Task: estimate the DFT-r2SCAN result for Sr2Cu2CoO2S2 (space group I4/mmm).
Answer: magnetisation 0.00 T

Task: estimate the r²SCAN+U result for NiSO4 (nickelous sulfate) (space group Cmcm).
Answer: magnetisation 0.00 T and lead of parallel spins over the best other order -10 meV per magnetic atom

Q: What does DFT-r2SCAN give for MgV2O4 (space group I41/amd)?
A: The magnetisation is 0.00 T and the lead of parallel spins over the best other order is -33 meV per magnetic atom.